Computed values

Within HSE06, interstitial Ta in orthorhombic Sb2Se3 (Pnma, no. 62) (remark: the guest may have taken a host atom's site; this charge state isn't settled) is found to have a Ta–Se nearest-neighbour bond length for charge +2 of 2.42 angstrom.